Compound & System & Method & new Cl–Si bond length in the product [Å] \\
\hline
α-cristobalite SiO₂(101) with 4.9 F atoms per nm² & ligand transfer F* + AlCl2(CH3) → Cl* + AlFCl(CH3), which hands Cl to a top Si atom (originally bonded to 3 O and 1 F), periodic surface cell, 1.63 nm² in area & r²SCAN+rVV10 & 2.01 \\